| Crystal | System | Method | Remark | Result |
|---|---|---|---|---|
| InGaZnO4 (amorphous) | H atom (neighbours In at 1.86 Å (which has 4 O), In at 2.19 Å (5 O); nearest O at 2.47 and 2.50 Å) at interstitial H (charge -1; as H on metal; nearest metals In at 1.9 Å, In at 2.2 Å, Ga at 2.6 Å, Ga at 2.6 Å and Zn at 2.8 Å) | LAK on r²SCAN geometries | such values missed their lab check, which had only other elements; a learned potential made the glass; usually not the lowest form at this charge | C_Q(²H) 0.034 MHz; quadrupolar asymmetry 0.34 |
| amorphous SiO2 with 4.1 OH/nm² | reaction O-[C4H12NSi]* + HfI4 → O-HfI3* + [C4H12NSi]I at a full inhibitor layer of bis(dimethylamino)dimethylsilane (bound by SiMe2(NMe2)2 + H* → SiC4H12N* + C2H7N; 2.1 per nm²), less one molecule per cell,, supercell area 1.45 nm², p_gas = 10 Pa | transition-state theory on HSE06-D3(BJ)//r²SCAN+rVV10 | not checked against measurements; one patch of a glass that a learned potential made; the reference layer relaxed to a lower form; the slab has a lower form; with estimated vibrations | log10(k/s⁻¹) from the adsorbed state at 250 °C -4.2 |
| Ru(0001) with a terrace Cl coverage of 1.0 nm⁻² | etch step *RuO2 + *Cl → RuO2Cl(g) (the Ru is an adatom, and takes Cl from the terrace), cell area 1.01 nm² | rev-vdW-DF2//r²SCAN+rVV10 | not checked against measurements; a structure isn't fully relaxed; the open-shell product is less sure | maximum energy climb along the path through desorption, from any state to a later one 5.17 eV |
| free-standing (101) slab of tetragonal (P42/nmc) HfO2 with 5 cation layers | indexed with a = 3.6 Å, b = 3.6 Å, c = 5.2 Å, coverage of 5 H2O per 45 Å² on each surface | one-shot HSE06 on r²SCAN+rVV10 orbitals and geometries | not checked against measurements; it may have no barrier to the lower form; some molecules are loosely bound and turn easily; sensitive to the arrangement of H; only metastable | ionisation energy minus that of the adsorbate-free film (taken from the bulk valence band edge, mean of both sides) -0.58 eV |